Computed values

Al6 Co1 Ni3 Ru2 (P3m1), neutral vacancy on the Ni sublattice (site 1 of 3), 36-atom cell, from the pure elements by rev-vdW-DF2 (remark: doubtful: it includes the strain energy of another functional's geometry) -> formation energy 0.8 eV